{"formula": "Zn2SiGeSe6", "sg": "R3", "case": "under uniaxial strain of -0.75% in the [0001] direction", "xc": "r2SCAN+D3(BJ)", "lowest optical phonon frequency at Γ (imaginary shown as negative) [cm-1]": 59.98}
{"formula": "TiWSeTe3", "sg": "P3m1", "xc": "rVV10", "lowest optical phonon frequency at Γ (imaginary shown as negative) [cm-1]": 19.55}
{"formula": "SnSTe", "sg": "P6_3mc", "case": "under uniaxial strain of -1% in the [1-100] direction", "xc": "HSE06+D3(BJ)", "lowest optical phonon frequency at Γ (imaginary shown as negative) [cm-1]": 30.87}
{"formula": "Mg2SSe", "sg": "I41/amd", "case": "at 2 GPa", "xc": "DFT (r2SCAN)", "lowest optical phonon frequency at Γ (imaginary shown as negative) [cm-1]": 103.6}
{"formula": "NiCu2", "sg": "I4/mmm", "case": "on the lattice of NiAu2", "xc": "DFT (r2SCAN)", "remark": "doubtful", "lowest optical phonon frequency at Γ (imaginary shown as negative) [cm-1]": 60.09}
{"formula": "ω-Nb", "sg": "P6/mmm", "xc": "GFN1-xTB (tight binding)", "lowest optical phonon frequency at Γ (imaginary shown as negative) [cm-1]": -118.9}
{"formula": "intermetallic La2AuNi2", "sg": "Immm", "xc": "PET-OMat-S (machine-learned potential)", "lowest optical phonon frequency at Γ (imaginary shown as negative) [cm-1]": 74.83}
{"formula": "Heusler MgPd2In", "xc": "PET-OMat-S (machine-learned potential)", "lowest optical phonon frequency at Γ (imaginary shown as negative) [cm-1]": 97.22}
{"formula": "Ca2TeI2", "sg": "R-3m", "xc": "optB88-vdW", "lowest optical phonon frequency at Γ (imaginary shown as negative) [cm-1]": 48.18}
{"formula": "lithium zirconium oxide Li2ZrO3", "sg": "C2/c", "xc": "DFT (r2SCAN)", "lowest optical phonon frequency at Γ (imaginary shown as negative) [cm-1]": 100.7, "average lattice thermal conductivity at room temperature [W/mK]": 10.45, "average κL at room temperature (isotopically pure) [W/mK]": 10.64}
{"formula": "orthorhombic SiS2", "case": "under uniaxial strain of -1.5% in the [100] direction", "xc": "rVV10", "lowest optical phonon frequency at Γ (imaginary shown as negative) [cm-1]": 85.53}
{"formula": "intermetallic Nb3Au", "sg": "Pm-3n", "case": "+1% biaxial strain parallel to (110)", "xc": "HISS", "lowest optical phonon frequency at Γ (imaginary shown as negative) [cm-1]": 70.76}